Within SevenNet-l3i5 (machine-learned potential), KBa$_{4}$Sb$_{3}$O in I4/mcm (-1.5% biaxial strain in the (010) plane) is found to have an energy relative to the unstrained cell of 2.169 meV/atom and a mean in-plane stress, positive in tension of -0.621 GPa. Within PET-OMat-S (machine-learned potential), alpha-GeTe in R3m (-1.6% biaxial strain in the (11-20) plane) is found to have an energy relative to the unstrained cell of 2.940 meV/atom and a mean in-plane stress, positive in tension of -1.098 GPa. Within GFN1-xTB (tight binding), SnSi2 in Imma (+3% shear strain between [100] and [001]) is found to have an energy relative to the unstrained cell of 2.930 meV/atom and a shear stress of 1.247 GPa. Within WC, a nanosheet of cadmium(II) iodide (CdI$_{2}$) (+2.25% biaxial strain in its plane) is found to have an energy relative to the unstrained cell of 5.935 meV/atom and a mean in-plane stress, positive in tension of 0.771 N/m. Within DFT (PBEsol), W$_{2}$MoO$_{9}$ in Cmmm (+2.4% uniaxial strain along [010]) is found to have an energy relative to the unstrained cell of 8.921 meV/atom and a uniaxial stress, positive in tension of 8.182 GPa. GdCo2Si2 in I4/mmm (-2.4% uniaxial strain along [001]) was studied in MACE-MPA-0 (machine-learned potential), where its energy relative to the unstrained cell equals 3.652 meV/atom and its uniaxial stress, positive in tension equals -3.279 GPa. 4H-silicon carbide (-0.8% biaxial strain in the (0001) plane) was studied in revPBE, where its energy relative to the unstrained cell equals 2.887 meV/atom and its mean in-plane stress, positive in tension equals -4.692 GPa. alpha-germanium(IV) nitride (-0.8% biaxial strain in the (0001) plane) was studied in DFT (PBEsol), where its energy relative to the unstrained cell equals 1.784 meV/atom and its mean in-plane stress, positive in tension equals -2.817 GPa. W3MoO12 in Pmm2 (+2.4% uniaxial strain along [010], other dimensions held) was studied in PET-OMAD-S (machine-learned potential), where its energy relative to the unstrained cell equals 7.790 meV/atom and its uniaxial stress, positive in tension equals 7.432 GPa. ordered Ge$_{0.5}$Si$_{0.5}$O$_{2}$ in Cmmm (+1% uniaxial strain along [100]) was studied in PET-OMat-S+D3(BJ) (machine-learned potential), where its energy relative to the unstrained cell equals 1.251 meV/atom and its uniaxial stress, positive in tension equals 4.507 GPa. Within PET-OMat-S (machine-learned potential), La$_{2}$FeAlO$_{6}$ in R$\bar{3}$ (+2.4% uniaxial strain along [1-100], other dimensions held) is found to have an energy relative to the unstrained cell of 0.640 meV/atom and a uniaxial stress, positive in tension of 2.848 GPa. wurtzite aluminum arsenide in P6$_{3}$mc (+3% biaxial strain in the (0001) plane) was studied in DFT (PBEsol), where its energy relative to the unstrained cell equals 19.39 meV/atom and its mean in-plane stress, positive in tension equals 4.367 GPa. BaSrCoNiO$_{5}$ in Pmmm (-4.5% biaxial strain in the (100) plane, other dimensions held) was studied in SevenNet-l3i5 (machine-learned potential), where its energy relative to the unstrained cell equals 44.67 meV/atom and its mean in-plane stress, positive in tension equals -13.00 GPa. yttria (Y$_{2}$O$_{3}$) in P$\bar{4}$2$_{1}$c (+2.4% biaxial strain in the (110) plane, other dimensions held) was studied in r2SCAN meta-GGA, where its energy relative to the unstrained cell equals 9.300 meV/atom and its mean in-plane stress, positive in tension equals 3.840 GPa. MnFeNi6 in P4/mmm (-0.75% biaxial strain in the (001) plane) was studied in MEAM (force field), where its energy relative to the unstrained cell equals 0.996 meV/atom and its mean in-plane stress, positive in tension equals -1.913 GPa. Within SevenNet-0 (machine-learned potential), Fe in I4/mmm (-1.6% uniaxial strain along [100]) (remark: doubtful) is found to have an energy relative to the unstrained cell of 0.713 meV/atom and a uniaxial stress, positive in tension of -1.537 GPa. Within r2SCAN meta-GGA, calcium orthostannate (Ca$_{2}$SnO$_{4}$) in Pbam (-0.5% uniaxial strain along [001]) is found to have an energy relative to the unstrained cell of 0.222 meV/atom and a uniaxial stress, positive in tension of -1.097 GPa. Within DFT (PBE), Ge5SiN8 in I-4 (+1.5% biaxial strain in the (001) plane) (remark: doubtful) is found to have an energy relative to the unstrained cell of 4.284 meV/atom. Within DFT (PBEsol), HgZnS2 in Cm (-0.75% biaxial strain in the (010) plane) is found to have an energy relative to the unstrained cell of 0.912 meV/atom and a mean in-plane stress, positive in tension of -0.758 GPa. Within DFT-LDA, ordered Sn$_{0.25}$Si$_{0.25}$Ge$_{0.5}$ in Cm (+2% uniaxial strain along [100]) is found to have an energy relative to the unstrained cell of 3.409 meV/atom and a uniaxial stress, positive in tension of 2.325 GPa. Within SevenNet-0 (machine-learned potential), lanthanum yttrium oxide (LaYO$_{3}$) in P3m1 (+1.2% uniaxial strain along [1-100]) is found to have an energy relative to the unstrained cell of -0.122 meV/atom and a uniaxial stress, positive in tension of -0.230 GPa. cubic vanadium monocarbide (-2% biaxial strain in the (001) plane) was studied in PET-OMat-S (machine-learned potential), where its energy relative to the unstrained cell equals 15.37 meV/atom and its mean in-plane stress, positive in tension equals -14.46 GPa. Within PET-OMAD-S+D3(BJ) (machine-learned potential), tetragonal NaNbO3 in P4/mbm (+1% biaxial strain in the (100) plane, other dimensions held) is found to have an energy relative to the unstrained cell of 2.913 meV/atom and a mean in-plane stress, positive in tension of 3.861 GPa. Nb$_{4}$AlTe$_{8}$ in F$\bar{4}$3m (-1.5% biaxial strain in the (111) plane) was studied in PET-OMAD-S (machine-learned potential), where its energy relative to the unstrained cell equals 3.683 meV/atom and its mean in-plane stress, positive in tension equals -1.575 GPa.